Calculated properties

Task: estimate the r2SCAN meta-GGA result for Rh5Ti3 (Pbam, orthorhombic).
Answer: unscreened free-carrier plasma energy ħω_p 3.11 eV, lowest principal unscreened plasma frequency 2.90 eV, lowest volume plasmon energy Ep 10.92 eV, solar energy absorption of an opaque layer 41 %, T_vis of a 10 nm film 14 % and energy width ΔE of the hyperbolic window 0.00 eV

Q: What does r2SCAN+U give for CrMg2F6 (P4_2/mnm, tetragonal)?
A: The closest Mg–F contact distance is 1.95 Å and the closest Cr–F contact distance is 2.00 Å.

Q: What does r2SCAN meta-GGA give for FrMgPO4·6H2O (F-43m)?
A: The calculated band gap is 5.20 eV.

Task: estimate the r2SCAN meta-GGA result for La8Co3Au2 (C2/m).
Answer: product of resistivity and electron mean free path along the least favourable axis 36.2 ×10⁻¹⁶ Ω m²

Task: estimate the r2SCAN meta-GGA result for TlCdAg2Mg2Sc2 (P-4m2, tetragonal).
Answer: real part of the dielectric function at 633 nm -2.2 and imaginary permittivity ε″ at 633 nm 10

Task: estimate the r2SCAN+U result for BaFe2O7B2 (R32, rhombohedral).
Answer: closest B–O contact distance 1.37 Å, closest Fe–O contact distance 1.78 Å and closest Ba–O contact distance 2.73 Å

Task: estimate the HSE06 hybrid DFT result for manganese metatitanate (R-3c, rhombohedral).
Answer: largest sphere-integrated Mn moment magnitude 4.12 μB
When MnTiO3 (R-3) is measured, the ordered moment is 4.6 μB (for Mn, neutron diffraction).

Task: estimate the r2SCAN meta-GGA result for IrFe3Hf4 (Pmmm, orthorhombic).
Answer: Hf-5d N(EF) per eV per Hf atom 0.31, Fe-3d N(EF) per eV per Fe atom 0.38 and Ir-5d N(EF) per eV per Ir atom 0.37

Task: estimate the r2SCAN meta-GGA result for PaGdBa2O6 (C2/m, monoclinic).
Answer: hole effective mass at 7° from the normal to the bc plane 0.92 m0, hole effective mass mh* at 7° from [001] 1.5 m0 and mh* along b 1.6 m0

Task: estimate the r2SCAN meta-GGA result for IrAgF6 (R-3, rhombohedral).
Answer: total magnetic moment per atom 0.00 Bohr magnetons per atom

Task: estimate the HSE06 hybrid DFT result for GaSiPS (P3m1).
Answer: calculated band gap 1.71 eV

Task: estimate the r2SCAN+rVV10 result for Hg3Se2Cl2 (I2_13, cubic).
Answer: elastic stiffness C11 31.2 GPa, elastic stiffness C12 26.1 GPa and elastic stiffness C44 10.7 GPa

Q: What does r2SCAN meta-GGA give for Ir2MgCa2 (C2/c, monoclinic)?
A: The iridium site moment is 0.23 μB.

Task: estimate the r2SCAN meta-GGA result for ZnNi2HfSb2 (I-42d, tetragonal).
Answer: Fermi-level density of states g(EF) in the presence of SOC 0.04 per eV per atom

Task: estimate the r2SCAN+rVV10 result for YNdCl3 (C2/m, monoclinic).
Answer: me* 1.80 m0

Task: estimate the r2SCAN meta-GGA result for RuMg2Sc (P4mm, tetragonal).
Answer: D(EF) 0.45 per eV per atom

Task: estimate the r2SCAN+rVV10 result for Nb2CrSe2S4 (Pm, monoclinic).
Answer: sulfur 3p band centre (filled states only, Fermi level at zero) -3.14 eV

Q: What does r2SCAN meta-GGA give for NiCo2Fe6Y3 (R-3m, rhombohedral)?
A: The product of resistivity and electron mean free path along the least favourable axis is 18.1 ×10⁻¹⁶ Ω m² and the transport spin polarization is 46 %.

Task: estimate the r2SCAN meta-GGA result for Al6Rh5Ni (Immm, orthorhombic).
Answer: nickel site moment 0.21 μB

Task: estimate the r2SCAN meta-GGA result for SnZn5Ca2 (Cmcm, orthorhombic).
Answer: Drude plasma frequency 3.84 eV, rms Fermi velocity ⟨v_F²⟩^(1/2) 4.93 ×10⁵ m/s, bulk resistivity × electron mean free path 17.5 ×10⁻¹⁶ Ω m², min. plasma freq. 3.31 eV, largest principal plasma frequency 4.14 eV and ρλ product along the best axis 15.6 ×10⁻¹⁶ Ω m²

Q: What does r2SCAN+rVV10 give for C15H9BrN2O3S (P-1, triclinic)?
A: The formation energy per atom is -0.05 eV per atom.

Q: What does r2SCAN+U give for SrMn2O6 (P-31m)?
A: The interband ε2 at 0.5 eV is 18, the interband ε2 at 0.75 eV is 6.7, the interband ε2 at 1 eV is 4.1, the interband ε2 at 1.25 eV is 3.8, the interband ε2 at 1.5 eV is 3.7 and the interband ε2 at 2 eV is 0.99.

Task: estimate the r2SCAN meta-GGA result for Au9Pt3La (C2/m, monoclinic).
Answer: Bader volume averaged over La sites 20.5 Å³, Bader volume averaged over Pt sites 17.5 Å³ and Bader volume averaged over Au sites 19.0 Å³

Task: estimate the r2SCAN+rVV10 result for MoNbTa2S8 (Pmm2, orthorhombic).
Answer: Fermi-level density of states g(EF) in the presence of SOC 0.23 per eV per atom